Simulation summary

With r2SCAN on HSE06 geometries, we obtain for Cl substituting for C complexed with a Si-on-C antisite in 4H-carborundum (4H polytype, charge +2, spin 1/2, on the hexagonal site of C and the quasi-cubic site of C, about Cs symmetry, nucleus: Si with 3 C at 1.84 Å, 1 Cl at 2.54 Å and 3 Si at 2.62 to 2.64 Å, with the most spin) a N↑ − N↓ in the atom's Voronoi cell of 0.333 electrons.